formula	symmetry	system	method	remark	result
Bi2AlS4I	C2/m, No. 12	-	r2SCAN	-	minimum first-shell distance around S 2.359 Å; distance from sulfur to the furthest atom in its first coordination sphere 2.673 Å
AgCNS	C2/c, No. 15	-	r2SCAN	-	minimum first-shell distance around S 1.638 Å; distance from sulfur to the furthest atom in its first coordination sphere 1.638 Å
C10H8N2S2	P21/c, No. 14	-	HSE06+D3	-	minimum first-shell distance around S 1.720 Å; distance from sulfur to the furthest atom in its first coordination sphere 1.739 Å
V5Se2S2	C2/m, No. 12	-	r2SCAN	-	minimum first-shell distance around S 2.320 Å; distance from sulfur to the furthest atom in its first coordination sphere 2.480 Å
Ti3ZrS3Se5	Cm, No. 8	-	r²SCAN+D3(BJ)	-	minimum first-shell distance around S 2.424 Å; distance from sulfur to the furthest atom in its first coordination sphere 2.517 Å
PtNb2S4Se2	C2/m, No. 12	-	r²SCAN+D3(BJ)	-	minimum first-shell distance around S 2.322 Å; distance from sulfur to the furthest atom in its first coordination sphere 2.602 Å
PdNb2S6	C2/m, No. 12	-	r²SCAN+D3(BJ)	-	minimum first-shell distance around S 2.327 Å; distance from sulfur to the furthest atom in its first coordination sphere 2.608 Å
As2SSe2	C2/m, No. 12	-	r²SCAN+D3(BJ)	-	minimum first-shell distance around S 2.304 Å; distance from sulfur to the furthest atom in its first coordination sphere 2.553 Å
Pb5S2Se2Te	C2/m, No. 12	-	HSE06	-	minimum first-shell distance around S 2.904 Å; distance from sulfur to the furthest atom in its first coordination sphere 3.107 Å
Cu3SbS4	P-43m, No. 215	-1% (110) biaxial strain	r2SCAN	doubtful: the cells may differ in a second way, such as a distortion that only some of them made, so their differences needn't come from the stated change	minimum first-shell distance around S 2.386 Å
TaW3S5Se3	Cm, No. 8	-	r²SCAN+D3(BJ)	-	minimum first-shell distance around S 2.402 Å; distance from sulfur to the furthest atom in its first coordination sphere 2.454 Å
titanium trisulfide	P21/m, No. 11	-	HSE06+D3	-	minimum first-shell distance around S 2.013 Å; distance from sulfur to the furthest atom in its first coordination sphere 2.631 Å
Cd2Hg3S2Se3	Cm, No. 8	-	r2SCAN	-	minimum first-shell distance around S 2.550 Å; distance from sulfur to the furthest atom in its first coordination sphere 2.592 Å
In2Sb2S3Te3	P2/m	-	r²SCAN+D3(BJ)	-	minimum first-shell distance around S 2.528 Å; distance from sulfur to the furthest atom in its first coordination sphere 3.113 Å
LiS8	Cm, No. 8	-	r2SCAN	-	minimum first-shell distance around S 1.876 Å; distance from sulfur to the furthest atom in its first coordination sphere 1.907 Å
HfZr3S3Se5	Cm, No. 8	-	HSE06+D3	-	minimum first-shell distance around S 2.536 Å; distance from sulfur to the furthest atom in its first coordination sphere 2.568 Å
SnMoS2Se2	Pm, No. 6	-	r²SCAN+rVV10	-	minimum first-shell distance around S 2.269 Å; distance from sulfur to the furthest atom in its first coordination sphere 2.405 Å
Li2MgY3S6	C2/m, No. 12	-	r2SCAN	-	minimum first-shell distance around S 2.645 Å; distance from sulfur to the furthest atom in its first coordination sphere 2.771 Å
sulfur	P21/c, No. 14	-	HSE06+D3	-	minimum first-shell distance around S 2.031 Å; distance from sulfur to the furthest atom in its first coordination sphere 2.051 Å
Pb2S3	P21/c	-	r2SCAN	-	minimum first-shell distance around S 2.607 Å; distance from sulfur to the furthest atom in its first coordination sphere 3.351 Å
CuHg2InS4	Cm, No. 8	-	r2SCAN	-	minimum first-shell distance around S 2.294 Å; distance from sulfur to the furthest atom in its first coordination sphere 2.624 Å